a-InGaZnO4 model prepared by cooling at 270 K/ps, In atom (with a share of the trapped electrons; neighbours O at 2.10, 2.19, 2.19 and 2.20 Å; nearest metal In at 2.80 Å; 3.04 Å from the defect) at interstitial H (charge -1; as a hydroxyl; nearest metals Zn at 2.5 Å, In at 2.7 Å, Ga at 2.9 Å, In at 3.0 Å and In at 3.0 Å) by LAK on r2SCAN geometries (remark: such values missed their lab check, which had only other elements; a learned potential made the glass; it may ionize in a larger cell; metals trap two of the electrons, and in HSE06 such forms are almost never as stable as charge +1) → quadrupole coupling constant C_Q of ¹¹⁵In 261 MHz, η (EFG) 0.78